tetragonal IrOs₂O₆(110) surface [P4₂/mnm]
functional: r2SCAN
surface energy γ: 1.61 J/m2

Ba2LuGaSnO3 [P4/nmm], (203) surface
functional: r2SCAN
surface energy γ: 0.72 J/m2

tetragonal W₅Pt₂(001) surface [I4/mmm]
functional: r2SCAN
surface energy γ: 2.42 J/m2

Cs6NaPb5Br18 [P-1], (01-2) surface
functional: r2SCAN+rVV10
surface energy γ: 0.24 J/m2

CsNdSe2 [P63/mmc], (10-11) surface
functional: r2SCAN+rVV10
surface energy γ: 0.58 J/m2

rhombohedral NaLiTlMgSbSe₄(101̄7) surface [R3m]
functional: r2SCAN
surface energy γ: 0.27 J/m2

hexagonal CuBe₃CoO₅(112̄1) surface [P6₃mc], ISPIN = 1
functional: r2SCAN+U
remark: may be polar
surface energy γ: 1.91 J/m2

tetragonal Li₂MgZnP₂(111) surface [I4̄2d]
functional: r2SCAN
surface energy γ: 0.72 J/m2